First-principles data

At the LC-ωPBE-D3(BJ)/SMD//B3LYP-D4 with no outer waters and a literature proton hydration energy level, the loss of H⁺ from the neutral complex [As(C₄H₄O₆)(OH)] to give [As(C₄H₃O₆)(OH)]⁻ in water (ligand, in any protonation state: L-tartrate) (remark: the same calculation in ωB97M-V/SMD missed its lab check; the method's mean absolute error on like measurements is 4.1 log units) shows a pKa at 25 °C of 3.7. According to ωB97M-V/C-PCM//B3LYP-D4 with no outer waters and a literature proton hydration energy, the acid–base equilibrium [VO(NH₃)(H₂O)₄]²⁺ ⇌ H⁺ + [VO(NH₃)(OH)(H₂O)₃]⁺ in aqueous medium (remark: the same calculation in ωB97M-V/SMD missed its lab check) has a pKa at 25 °C of -4.1. At the ωB97M-V/SMD//B3LYP-D4 with 12 explicit outer waters level, [B(H₃SiO₄)(OH)₂](aq) + H₂O ⇌ [B(H₃SiO₄)(OH)₃]⁻(aq) + H⁺(aq) (ligand, in any protonation state: silicate) (remark: this method missed its lab check; the method's mean absolute error on like measurements is 1.6 log units) shows a pKa at 25 °C of 6.6 and a standard Gibbs energy of reaction at 25 °C of 37.6 kJ/mol. At the r2SCAN-D4/SMD//B3LYP-D4 with no outer waters and a literature proton hydration energy level, the reaction [Bi(NH₂OH)(H₂O)₇]³⁺ ⇌ [Bi(NH₂OH)(OH)(H₂O)₆]²⁺ + H⁺ in aqueous solution (ligand, in any protonation state: hydroxylamine) (remark: the same calculation in ωB97M-V/SMD missed its lab check; the method's mean absolute error on like measurements is 4.0 log units) shows a pKa at 25 °C of 1.3. According to LC-ωPBE-D3(BJ)/SMD//B3LYP-D4 with no outer waters and a literature proton hydration energy, the aqueous equilibrium [Zr(C3H3O4)(OH)(H2O)4]²⁺ ⇌ [Zr(C3H2O4)(OH)(H2O)4]⁺ + H⁺ (ligand, in any protonation state: malonate) (remark: the same calculation in ωB97M-V/SMD missed its lab check; the method's mean absolute error on like measurements is 4.1 log units) has a pKa at 25 °C of -3.3. At the LC-ωPBE-D3(BJ)/SMD//B3LYP-D4 with no outer waters and a literature proton hydration energy level, the aqueous equilibrium [Ca(C2H3O2)(H2O)6]⁺ ⇌ [Ca(C2H3O2)(OH)(H2O)4] + H2O + H⁺ (ligand, in any protonation state: acetate) (remark: the same calculation in ωB97M-V/SMD missed its lab check; the method's mean absolute error on like measurements is 4.1 log units) shows a pKa at 25 °C of 17.2. According to PBE0-D3(BJ)/SMD//B3LYP-D4 with 12 explicit outer waters, the aqueous equilibrium [Sn(C2H4NO2)(H2O)2]⁺ ⇌ [Sn(C2H4NO2)(OH)(H2O)] + H⁺ (ligand, in any protonation state: glycinate) (remark: the same calculation in ωB97M-V/SMD missed its lab check; the method's mean absolute error on like measurements is 2.2 log units) has a pKa at 25 °C of 1.7. According to r2SCAN-D4/SMD//B3LYP-D4 with 12 explicit outer waters, the aqueous equilibrium [WO2(C2HO4)(C2H2O4)(OH)(H2O)] ⇌ [WO2(C2HO4)(C2O4)(H2O)]⁻ + H2O + H⁺ (ligand, in any protonation state: oxalate) (remark: the same calculation in ωB97M-V/SMD missed its lab check; the method's mean absolute error on like measurements is 2.6 log units; a species may have a lower form) has a pKa at 25 °C of -5.6. According to ωB97M-V/SMD//B3LYP-D4 with no outer waters and a literature proton hydration energy, the aqueous-phase deprotonation [La(C₂H₇O₇P₂)(H₂O)₇]²⁺ → [La(C₂H₆O₇P₂)(H₂O)₆]⁺ + H⁺ + H₂O (ligand, in any protonation state: 1-hydroxyethane-1,1-diphosphonate) (remark: this method missed its lab check; the method's mean absolute error on like measurements is 4.1 log units) has a pKa at 25 °C of -2.2 and a standard Gibbs energy of reaction at 25 °C of -12.8 kJ/mol. At the ωB97M-V/C-PCM//B3LYP-D4 with no outer waters and a literature proton hydration energy level, the reaction [TaO(C₂H₄NO₂)(OH)₃]⁻ + H₂O ⇌ [TaO(C₂H₄NO₂)(OH)₄]²⁻ + H⁺ in aqueous solution (ligand, in any protonation state: glycinate) (remark: the same calculation in ωB97M-V/SMD missed its lab check) shows a pKa at 25 °C of 17.7. According to ωB97M-V/SMD//B3LYP-D4 with 12 explicit outer waters plus a DLPNO-CCSD(T) correction found without them, the acid–base equilibrium [Co(NO₃)(H₂O)₅]²⁺ ⇌ H⁺ + [Co(NO₃)(OH)(H₂O)₄]⁺ in aqueous medium (ligand, in any protonation state: nitrate) (remark: the same calculation in ωB97M-V/SMD missed its lab check; the method's mean absolute error on like measurements is 1.9 log units) has a pKa at 25 °C of 3.2. According to ωB97M-V/SMD//B3LYP-D4 with no outer waters and a literature proton hydration energy, the aqueous equilibrium [Y(HSO4)(H2O)8]²⁺ ⇌ [Y(SO4)(H2O)7]⁺ + H2O + H⁺ (ligand, in any protonation state: sulfate) (remark: this method missed its lab check; the method's mean absolute error on like measurements is 4.1 log units) has a pKa at 25 °C of -7.5 and a standard Gibbs energy of reaction at 25 °C of -42.8 kJ/mol. According to ωB97M-V/C-PCM//B3LYP-D4 with no outer waters and a literature proton hydration energy, the loss of H⁺ from the neutral complex [Zr(C₂H₄NO₂)₂(OH)₂(H₂O)] to give [Zr(C₂H₄NO₂)₂(OH)₃]⁻ in water (ligand, in any protonation state: glycinate) (remark: the same calculation in ωB97M-V/SMD missed its lab check) has a pKa at 25 °C of 4.3. According to r2SCAN-D4/SMD//B3LYP-D4 with 12 explicit outer waters, the aqueous equilibrium [Pb(C3H3O4)(H2O)3]⁺ ⇌ [Pb(C3H2O4)(H2O)3] + H⁺ (ligand, in any protonation state: malonate) (remark: the same calculation in ωB97M-V/SMD missed its lab check; the method's mean absolute error on like measurements is 2.6 log units) has a pKa at 25 °C of -1.4. According to ωB97M-V/SMD//B3LYP-D4 with 12 explicit outer waters, the aqueous equilibrium [Fe(C6H4O2)(H2O)4] ⇌ [Fe(C6H4O2)(OH)(H2O)2]⁻ + H2O + H⁺ (ligand, in any protonation state: catecholate) (remark: this method missed its lab check; the method's mean absolute error on like measurements is 1.6 log units) has a pKa at 25 °C of 11.2 and a standard Gibbs energy of reaction at 25 °C of 63.9 kJ/mol. According to PBE0-D3(BJ)/SMD//B3LYP-D4 with 12 explicit outer waters, the acid–base equilibrium [Mn(C₂H₇NO)(H₂O)₄]²⁺ ⇌ H⁺ + [Mn(C₂H₇NO)(OH)(H₂O)₃]⁺ in aqueous medium (ligand, in any protonation state: ethanolamine) (remark: the same calculation in ωB97M-V/SMD missed its lab check; the method's mean absolute error on like measurements is 2.2 log units; a structure keeps a stray imaginary mode) has a pKa at 25 °C of 6.3.